Simulation summary

Task: estimate the PBEsol result for C1 Co1 Mg1 Ni2 (P4/mmm) (remark: without LO-TO splitting).
Answer: highest optical phonon frequency at Γ 666 cm-1

Q: What does r2SCAN give for Nb1 O8 Zr3 (Pmmm)?
A: The heat of formation is -3.44 eV per atom.

As measured, InSb (zincblende, F-43m) has a shear modulus of 24.2 GPa (isotropic polycrystal average) and a Young's modulus of 61.9 GPa (isotropic polycrystal average).
Q: What does SevenNet-l3i5 (machine-learned potential) give for wurtzite InSb?
A: The Voigt–Reuss–Hill shear modulus is 11.30 GPa, the E_Hill is 30.72 GPa, the C11 is 53.51 GPa, the C12 is 31.61 GPa, the C13 is 25.79 GPa and the C33 is 55.22 GPa.

Task: estimate the LDA (VWN)+SOC result for Al2 P1 Sb1 (R-3m).
Answer: total density of states (TDOS) at E_F 0.378 states/eV per atom

Q: What does r2SCAN give for Cl1 La1 Te1 (P4/nmm) (uniaxial ε_[110] = -3.6%, ε_⊥ = 0)?
A: The lowest optical phonon frequency at Γ (imaginary shown as negative) is 64.55 cm-1.

Task: estimate the PET-OMat-S (machine-learned potential) result for Co1 Ni1 Si2 Ti2 (P21/m).
Answer: average volume per atom 13.1 Å³ per atom

Task: estimate the PBE+rVV10L result for ZrN (P63/mmc) (remark: doubtful).
Answer: mean carrier speed at the Fermi energy 4.624 10⁵ m/s

Task: estimate the PBE result for WC-type WN (biaxially strained by +3% in the (0001) plane).
Answer: D(E) averaged from about 0.2 eV below to about 0.2 eV above E_F 0.533 states/eV per atom, mean carrier speed at the Fermi energy 6.651 10⁵ m/s, E_strained − E_unstrained 33.15 meV per atom and mean biaxial stress (tension positive) 16.17 GPa

Q: What does r2SCAN give for BAl2N3 (P63mc)?
A: The static dielectric constant κ is 11.1.

Q: What does PBE give for B4 Mo1 V1 (Pmmm) (remark: doubtful: it includes the strain energy of another functional's geometry)?
A: The heat of formation is -0.51 eV per atom.

Task: estimate the PBE result for Ga1 O4 Sc1 Zn1 (R3m) (lattice fixed to that of InGaZnO4).
Answer: calculated min. direct gap 2.110 eV

Task: estimate the PBEsol result for Au3 Si1 (Fm-3m).
Answer: average volume per atom 16.7 Å³ per atom

Task: estimate the PET-OMat-S (machine-learned potential) result for Mg2Cd3S4Se (Imm2).
Answer: average volume per atom 20.3 Å³ per atom

Task: estimate the Tersoff (force field) result for SiGe (R3m).
Answer: average volume per atom 21.3 Å³ per atom

Q: What does PET-OMat-S (machine-learned potential) give for Li1 Nb1 S3 (R-3) (+0.75% [1-100] uniaxial strain)?
A: The E_strained − E_unstrained is 0.237 meV per atom and the uniaxial stress (tension positive) is 0.490 GPa.

Q: What does HSE06@PBE give for Ga1 In1 O6 Y2 (P-6m2) (+2% [1-100] uniaxial strain)?
A: The calculated energy band gap is 3.80 eV.